{"compound": "Na2GeMoN4", "space_group": "I-4, tetragonal", "method": "r2SCAN", "CBM effective mass [m_e]": 0.68}
{"compound": "Cd4GeSiO8", "space_group": "P2/m, monoclinic", "system": "biaxially strained by +1.6% in the (010) plane", "method": "HSE06", "CBM effective mass [m_e]": 0.22}